Simulation summary

trigonal Fe2N3V (space group P3m1), neutral vacant vanadium site, supercell size: 24 atoms, reference: pure elements by MACE-MPA-0 (machine-learned potential) -> ΔE_f 2.82 eV
rhombohedral Cr2S3 (space group R-3), neutral vacant Cr site (site 2 of 3), 30-atom supercell by PBEsol -> avg. 1NN radial relaxation around the defect (+ outward, − inward) -0.011 Å, maximum host-atom displacement Δr_max 0.089 Å
antifluorite K2Se (space group Fm-3m), (111) surface, 17.2 Å film by HSE06@PBE -> EA 1.06 eV
cubic MnZn (space group Pm-3m) by PBE (remark: not the ground state; doubtful) -> spin polarisation in the vicinity of the Fermi level -32.84 %
tetragonal FeMnNiPd (space group P4mm), (110)-oriented surface, 7.6 Å thick film by PW91 (remark: doubtful: it includes the strain energy of another functional's geometry) -> γ_surf 1.78 J m⁻²
HfZrTiSe6 (space group R3), sheet, 2 layers by PBE+D3(BJ) -> electron work function 5.30 eV
rhombohedral Bi2MnSe2Te2 (space group R-3m), 2D sheet, 2 layers thick by CHGNet 0.3.0+D3(BJ) (machine-learned potential) -> cleavage energy 0.35 J m⁻²
trigonal NTa2 (space group P-3m1), Se incorporated on the N sublattice, 1 in every 9 substituted by PBE -> DOS within ~0.4 eV of E_F 0.447 states/eV per atom
monoclinic F3Li2Na (space group P21/m) by PBEsol -> unit-cell parameter a 5.353 Å, lattice parameter b 2.958 Å, cell length c 7.316 Å
monoclinic OSb2Te2 (space group C2/m) by PBE+D3 -> cell volume per atom 29.0 Å^3/atom
orthorhombic Na2O3Pt (space group Fddd), Ga incorporated on the Pt sublattice, 1 in every 4 substituted by PBE (remark: doubtful: the moment doesn't fit the electron count, so bands are partly filled on this k-mesh) -> total spin moment per cell 0.756 μ_B, highest spin moment of any atom 0.158 μ_B
tetragonal Hf2N7Ti4Zr (space group I4mm) by PET-OMat-S (machine-learned potential) -> formation energy from the elements -1.77 eV atom⁻¹
polar orthorhombic HfO2 (space group Pca21) by PBEsol -> unit-cell parameter a 5.223 Å, lattice parameter b 5.018 Å, cell length c 5.041 Å, density 10.58 g/cc, average nearest-neighbour interatomic distance 2.061 Å, separation of the closest pair of atoms 2.033 Å; vs expt.: HfO2 (phase not stated): density 10.2 g/cm³
Mg3Sn (space group P63/mmc), (0001) surface, 5.2 Å film by r2SCAN -> average nearest-neighbour interatomic distance 3.133 Å, film thickness (nucleus to nucleus) 2.659 Å, separation of the closest pair of atoms 3.129 Å
monoclinic C3GeSi4 (space group Cm), As incorporated on the C sublattice (site 2 of 3), doped with 16.7% arsenic by PW91 -> DOS within ~0.4 eV of E_F 0.117 states/eV per atom
hexagonal AsCaLi (space group P-62m), (10-10)-oriented surface, 6.2 Å thick film by r2SCAN (remark: doubtful: it includes the strain energy of another functional's geometry) -> γ_surf 1.02 J m⁻²
orthorhombic CoFeNi2 (space group Pmmm), (110)-oriented surface, 8.0 Å thick film by PW91 (remark: doubtful: it includes the strain energy of another functional's geometry) -> γ_surf 2.28 J m⁻²
cubic As3Ga4N (space group P-43m), Se incorporated on the As sublattice, 1 in every 12 substituted by LDA (remark: doubtful: it includes the strain energy of another functional's geometry) -> substitutional energy -0.58 eV
orthorhombic GeSi3W2 (space group Amm2), (010)-oriented surface, 6.9 Å thick film by PBEsol -> electron work function 4.41 eV
Zn2SeTe (space group P3m1), (11-20) surface, 6.2 Å film by PBE (remark: doubtful: it includes the strain energy of another functional's geometry) -> γ_surf 0.21 J m⁻²
ZnSnBi2 (space group R3m), (11-20) surface, 9.2 Å film by PBEsol -> γ_surf 0.43 J m⁻²
RuRhCoAl3 (space group Amm2), (010) surface, 8.3 Å film by r2SCAN -> γ_surf 2.48 J m⁻²
monoclinic CGeSi10 (space group Cm) by GFN1-xTB (tight binding) -> cell volume per atom 20.4 Å^3/atom
tetragonal BaF4Sn (space group P4/nmm), 2D sheet, 2 layers thick by PBE+D3(BJ) -> cleavage energy 0.27 J m⁻²
monoclinic Bi2Sb2Se3Te3 (space group Cm), neutral O in an interstitial position, 30-atom supercell by PBE+D3 -> calculated widest gap in the density of states around E_F 0.287 eV, calculated E_LUMO − E_HOMO 0.287 eV
monoclinic NiRuSi4 (space group C2/m), (100)-oriented surface, 6.2 Å thick film by PBEsol -> γ_surf 1.42 J m⁻²
PdZnAl4 (space group R-3m), (11-20) surface, 4.2 Å film by r2SCAN -> DOS within ~0.2 eV of E_F 0.450 states/eV per atom
monoclinic MoW6 (space group C2/m), (110)-oriented surface, 4.3 Å thick film by PBEsol -> electron work function 4.65 eV
rhombohedral K4PdPt (space group R-3m), (11-20)-oriented surface, 5.4 Å thick film by PBEsol -> EA 1.77 eV
LuY2Ni3Sb3 (space group P3m1), (11-20) surface, 9.0 Å film by HSE06 -> E_vac − E_VBM 3.70 eV
Li2S (space group I4/mmm), neutral Li vacancy, under -1% of biaxial strain in the (001) plane, 48-atom cell by PBEsol -> avg. 1NN radial relaxation around the defect (+ outward, − inward) 0.114 Å, maximum host-atom displacement Δr_max 0.172 Å
matlockite (ClFPb), (100)-oriented surface, 10.0 Å thick film by PBE -> E_vac − E_VBM 6.45 eV